DFT results

## Pca2₁ ZrO2 with 6.25% Y on cation sites and 3.12% F on anion sites, stress-free, one Zr30Y2O62F2 SQS, homogeneous ferroelectric reversal along the tetragonal-mediated path
r²SCAN+rVV10 results
remark: this method missed its lab check; real films switch at far lower fields
E_c (intrinsic, max. path slope, forward): 10.0 MV/cm
backward intrinsic coercive field (maximum-slope estimate from the switching path): 9.1 MV/cm